vdW-DF3-opt2 run on BeMg₅SSe₅ (R3, No. 146) finished: CBM effective mass = 0.20 m0
optB88-vdW run on COTe (R3m) finished: CBM effective mass = 1.01 m0
r2SCAN+D3(BJ) run on C₆H₁₀Br₂HgN₂S₄ (P1̄, No. 2) finished: CBM effective mass = 2.43 m0
r2SCAN+rVV10 run on CH₈N₄O₄S (P1̄, No. 2), at 1 gigapascals finished: CBM effective mass = 4.68 m0